Simulation summary

Cu3Ga8Ge4 (C2) was studied in DFT-PBEsol, where its energy of formation equals 0.0 eV/atom.

A (11-20) slab of potassium hexafluoroplatinate(V) (t ≈ 7 Å, outermost F atoms replaced with Cl) was studied in HSE12s, where its calculated band gap equals 0.0 eV.

Within DFT (LDA), the rhombohedral ScInSe2 (11-20) surface (R-3m) (5.8 Å thin film) (remark: doubtful: it includes the strain energy of another functional's geometry) is found to have a surface energy of 0.8 J/m2.

the monoclinic V2Ti2O7 (010) surface (C2/m) (4.3 Å thin film) was studied in hybrid DFT (HSE06) (remark: doubtful: it includes the strain energy of another functional's geometry), where its surface energy equals 1.1 J/m2.

Within v2-sregTM, the (100) surface of TiCoGeSi (Pmn21) (3.8 Å film) is found to have a work function of 4.7 eV.

Within PET-OMat-S (machine-learned potential), CaTaGe (P4/nmm) is found to have a lowest optical phonon at the zone centre (negative if imaginary) of 108.0 cm⁻¹.

Within DFT (r2SCAN), a neutral Y interstitial in CaYSc2Se4 (P2/m) (32-atom cell) is found to have a density of states within about 0.4 eV of the Fermi level of 0.517 states/eV per atom.

the tetragonal AgSn4Sb5 (110) surface (I4/mmm) (12.0 Å thin film) was studied in r2SCAN+SOC, where its work function equals 4.6 eV.

A sheet of In2S2Se (R-3m) (2 layers) was studied in r2SCAN+D3(BJ) (remark: doubtful: the cells may differ in a second way, such as a distortion that only some of them made, so their differences needn't come from the stated change), where its calculated band gap equals 1.2 eV.

Within DFT (r2SCAN), Mn substituting for Cu in Au2CuSn3 (P21/m) (1 in 4) is found to have a density of states within about 0.4 eV of the Fermi level of 0.363 states/eV per atom, a spin polarisation near the Fermi level of -4.68 %, a net spin moment of the cell of 3.498 μB and a largest spin moment on one atom of 3.807 μB.

Sb at the Sn position (site 2 of 4) in monoclinic ordered Sn0.4Si0.1Ge0.5 (Cm) (sublattice concentration 1/12) was studied in DFT (r2SCAN), where its density of states within about 0.4 eV of the Fermi level equals 0.165 states/eV per atom.

Within DFT (LDA), Ga at the Si position (next to 6 Ca and 3 Sr) in trigonal SrCaSi (P31m) (sublattice concentration 1/9) is found to have a calculated gap between filled and empty levels of 0.000 eV.

AgNbS3 (Cmcm) was studied in DFT (r2SCAN), where its calculated band gap equals 0.0 eV.

Within hybrid DFT (HSE06), monoclinic ordered SrS0.25Se0.75 (P2/c) is found to have a calculated widest gap near the Fermi level of 3.139 eV and a calculated gap between filled and empty levels of 3.139 eV.

orthorhombic Hf6AlInP2 (Amm2) was studied in HSEsol, where its volume equals 20 Å³/atom.

Within BEEF-vdW, Al substituting for In (site 3 of 3) in In3Ga3P2Sb4 (Cm) (1 in 9) (remark: doubtful: it includes the strain energy of another functional's geometry) is found to have a substitution energy of -0.5 eV.